{"compound": "LaNiP2Rh", "space_group": "P4/nmm, no. 129", "method": "PET-OMat-S (machine-learned potential)", "ΔEf [eV atom⁻¹]": -1.10}
{"compound": "AgZnGaS3", "space_group": "Cm", "method": "HSE06", "ΔEf [eV atom⁻¹]": -0.73}
{"compound": "LaBi3In4O12", "space_group": "Pm", "method": "r2SCAN-L", "remark": "doubtful: it includes the strain energy of another functional's geometry", "ΔEf [eV atom⁻¹]": -1.84}
{"compound": "Y2CuGe6", "space_group": "Amm2", "method": "BEEF-vdW", "remark": "doubtful: it includes the strain energy of another functional's geometry", "ΔEf [eV atom⁻¹]": -0.36}
{"compound": "Al2CuNi2", "space_group": "P3m1, no. 156", "method": "HSE06", "remark": "doubtful: it includes the strain energy of another functional's geometry", "ΔEf [eV atom⁻¹]": -0.35}
{"compound": "La6P5S", "space_group": "C2/m, no. 12", "method": "MACE-MPA-0 (machine-learned potential)", "ΔEf [eV atom⁻¹]": -1.73}
{"compound": "MnSi4Sn2V2", "space_group": "C2, no. 5", "method": "r2SCAN", "remark": "doubtful: it includes the strain energy of another functional's geometry", "ΔEf [eV atom⁻¹]": 0.04}
{"compound": "As2Ba3Be3H3P", "space_group": "R3, no. 146", "method": "PBEsol", "ΔEf [eV atom⁻¹]": -0.72}
{"compound": "Al2AsIn3N2P2", "space_group": "Pm, no. 6", "method": "r2SCAN", "ΔEf [eV atom⁻¹]": -0.35}
{"compound": "HgIn4P4S", "space_group": "R3m, no. 160", "method": "HSE06", "ΔEf [eV atom⁻¹]": -0.33}
{"compound": "MoCo2Pt", "space_group": "I-4m2", "method": "OFR2", "remark": "doubtful: it includes the strain energy of another functional's geometry", "ΔEf [eV atom⁻¹]": -0.10}
{"compound": "AsCoFePPd2", "space_group": "I212121, no. 24", "method": "MACE-MPA-0 (machine-learned potential)", "ΔEf [eV atom⁻¹]": -0.45}